r²SCAN run on AgHg2InS4 in I-42m, +2% uniaxial strain along [001] finished: lowest optical phonon at the zone centre (negative if imaginary) = 25.66 cm⁻¹
r²SCAN run on CsRbLi3I5 in Cm finished: lowest optical phonon at the zone centre (negative if imaginary) = 27.33 cm⁻¹
HSEsol run on ReVB₂ in No. 38 finished: lowest optical phonon at the zone centre (negative if imaginary) = 244.8 cm⁻¹
MACE-MPA-0 (machine-learned potential) run on BaAu₂SnTe₂Se₂ in No. 5 finished: lowest optical phonon at the zone centre (negative if imaginary) = 24.54 cm⁻¹